Calculated properties

* indium vanadium oxide In2V2O7 (Cm): r2SCAN+U B_0 133 GPa
* yttrium platinum silicide Y2PtSi3 (P6/mmm): r²SCAN B_0 117 GPa
* lanthanum indium rhodium oxide La2InRhO6 (P21/c): r²SCAN B_0 175 GPa
* BaCo2Ge2 (Fddd): r²SCAN B_0 76 GPa